{"compound": "a free-standing (111) film of 4 cation layers cut from polar orthorhombic (Pca21) ZrO2", "system": "polar axis c, bare", "method": "r2SCAN+rVV10", "remark": "not checked against measurements; includes the effect of the field from its faces' net charge", "excess energy per surface area (mean of both faces, relative to the crystal) [J/m²]": 1.556, "energy relative to the bulk monoclinic (P21/c) phase [meV per cation]": 590.4}
{"compound": "substrate-free HfO2 film 6 cation layers thick, cut parallel to the (110) plane of the tetragonal P42/nmc crystal", "system": "orientation given for a 3.6 × 3.6 × 5.2 Å bulk cell, each surface carrying 2 adsorbed NH3 per 26 Å²", "method": "LDA on r2SCAN+rVV10 geometries", "remark": "not checked against measurements; the film left that phase as it relaxed, and what it became depends on the search; the phase may yet survive in DFT", "excess energy per surface area (mean of both faces, relative to the crystal and free NH3 at 0 K) [J/m²]": 0.033, "energy relative to the bulk monoclinic (P21/c) phase and free NH3 at 0 K [meV per cation]": 123.6}
{"compound": "freestanding (001)-oriented Hf0.5Zr0.5O2 thin film 6 cation layers thick, cut from the ferroelectric orthorhombic Pca2_1 phase", "system": "polar axis c, Hf and Zr in alternate planes, at -1.5% biaxial strain, bare, faces named by its polarization as cut", "method": "one-shot HSE06 on r2SCAN+rVV10 orbitals and geometries", "remark": "not checked against measurements; the film left that phase as it relaxed, and what it became depends on the search", "excess energy per surface area (mean of both faces, relative to the equally strained crystal) [J/m²]": 1.260, "energy relative to the bulk monoclinic (P21/c) phase without strain [meV per cation]": 425.2}